First-principles data

wurtzite GaN (space group P63mc), B on Ga's site next to Mn on Ga's site, charge +1, C1 symmetry, local vibrational mode: the 4th highest of 10, mostly of atoms other than the defect's B, in a phonon gap; r2SCAN meta-GGA; fraction of the mode's kinetic energy on a nearby N atom (larger contribution of 2 such atoms) 0.29; mode kinetic energy fraction on N at 1.67 Å from the defect's B 0.22; fraction of the mode's kinetic energy on an N atom 1.65 Å from the defect's B (larger fraction of 2 such atoms) 0.07; fraction of the mode's kinetic energy on a nearby N atom (smaller contribution of 2 such atoms) 0.04; fractional contribution to the mode's kinetic energy from the smaller contributor of 2 nitrogen atoms 1.65 Å from the defect's boron 0.04; fraction of the mode's kinetic energy localized on the defect's B atom 0.02